Simulation summary

Crystal & System & Theory & Remark & Impurity segregation energy at its preferred segregation site, relative to its preferred site in bulk copper (negative if bound) [eV] \\
\hline
H-doped Σ5 (210)[001] symmetric tilt grain boundary in fcc Cu & segregant areal density 1.17 nm^-2 & DFT (PBEsol) & the same calculation in r2SCAN missed its lab check & -0.26 \\